atomic O on GaN(0001) with OH on 75% and H2O on 25% of the top Ga atoms, coverage 0.95 per nm² by r2SCAN+rVV10 (remark: not checked against measurements; the slab has an unscreened polarization field; the surface is metastable, as it has a lower form; a bond of the surface opens) => energy of adsorption, negative when adsorption is favorable -2.02 eV, adsorption energy relative to ½ O2 0.81 eV
N2H4 adsorbate on a clean amorphous InGaZnO4 substrate, coverage 0.86 per nm², intact by rev-vdW-DF2//r2SCAN+rVV10 (remark: not checked against measurements; one small patch, and a learned potential made the glass) => energy of adsorption, negative when adsorption is favorable -1.92 eV
PH3 adsorbed on a free monolayer of WSe2, coverage 0.66 per nm², intact by HSE06-D3//r2SCAN+rVV10 (remark: not checked against measurements) => energy of adsorption, negative when adsorption is favorable -0.31 eV
NH3/fluorinated rutile-SnO2(110) (F_t 4.7 nm⁻², F_br 4.7 nm⁻²), coverage 0.78 per nm², intact by RPBE-D3//r2SCAN+rVV10 (remark: not checked against measurements; depends on the slab's thickness) => energy of adsorption, negative when adsorption is favorable -0.89 eV
SiMe4 adsorbed on fluorinated monoclinic ZrO2(-111), with 18.0 F per nm², coverage 0.75 per nm², intact by HSE06-D3//r2SCAN+rVV10 (remark: not checked against measurements; the surface is metastable, as it has a lower form) => energy of adsorption, negative when adsorption is favorable -0.52 eV
AlH2(acac) adsorbed on Al-terminated θ-CuAl2(001), acac: acetylacetonate by r2SCAN+rVV10//rev-vdW-DF2 (remark: the same calculation in rev-vdW-DF2 missed its lab check; the surface itself rearranges) => E_ad (negative = bound) -2.51 eV, formation energy w.r.t. Al(s) + CH4(g) + H2O(g) + H2(g) 2.41 eV
RuO4/W(110), clean surface, coverage 0.88 per nm², intact by RPA@PBEsol//r2SCAN+rVV10 (remark: not checked against measurements; the RPA's k-mesh may be too coarse; partly dissociated, with a bond stretched by over 18%; at best metastable, as a reacted form is lower in r2SCAN+rVV10) => energy of adsorption, negative when adsorption is favorable -8.09 eV
TiI4 adsorbed on bare NiAl(110), coverage 1.08 per nm², intact by vdW-DF2 (remark: the same calculation in r2SCAN+rVV10 missed its lab check; at best metastable, as a reacted form is lower in r2SCAN+rVV10) => energy of adsorption, negative when adsorption is favorable -0.74 eV
amorphous Al2O3 bearing 7.2 OH per nm², with adsorbed Br2, coverage 0.90 per nm², intact by RPBE-D3//r2SCAN+rVV10 (remark: not checked against measurements; one small patch, and a learned potential made the glass; the surface is metastable, as it has a lower form; a bond of the surface opens) => energy of adsorption, negative when adsorption is favorable -0.91 eV
BCl3 on the monoclinic HfO2(-111) facet, hydroxylated with 2.3 terminal and 2.3 bridging OH per nm² and carrying 2.3 H2O per nm², coverage 0.76 per nm², intact by r2SCAN+rVV10 (remark: not checked against measurements; partly dissociated, with a bond stretched by over 18%; a bond of the surface opens) => energy of adsorption, negative when adsorption is favorable -2.09 eV
CO adsorbed on bare Si(100), with buckled dimers (p(2×2)), coverage 0.85 per nm², intact by r2SCAN+rVV10 (remark: this method missed its lab check) => energy of adsorption, negative when adsorption is favorable -1.06 eV
BH2N(C(CH3)(NCH3))(CH3)(ad) on the iridium (111) crystal face by rev-vdW-DF2 (remark: this method missed its lab check; a bond is so stretched that an adsorbate may be little more than its pieces; some starts fell apart, so it may be short-lived) => E_ad (negative = bound) -2.90 eV, formation energy (gas-phase reference states: BH3, NH3, CH4, H2) 0.19 eV